DFT results

Calculations on a dilute Cu solute in TiWC2 in R-3m with r²SCAN yield a ΔH_sol(Cu) of 2.45 eV, an enthalpy of dissolution per Cu atom at saturation of 2.45 eV, a relaxation volume of the Cu solute of 8.5 Å3 and an excess of the dissolution enthalpy at saturation over its element-referenced value of 0.00 eV.

Calculations on rhombohedral Ga2(CN2)3 in R-3c with HSE06 yield a computed E_g of 3.1 eV.

Calculations on the (001) surface of Ti8TaW11N20 in Pm with r²SCAN yield a surface energy γ of 2.4 J/m2.

With r²SCAN, we obtain for tetragonal CsLaIr4Si4 in P4/nmm an elastic shear modulus of 51 GPa and an E-modulus of 124 GPa.